Computed values

Q: What does rev-vdW-DF2 give for Ti(N(CH3)2)Cl adsorbed on Si/Ti-terminated Ti5Si3(0001) (remark: the program warned about an electronic state)?
A: The Ti-C bond length within the adsorbate is 2.56 Å and the Ti-Cl bond length within the adsorbate is 2.41 Å.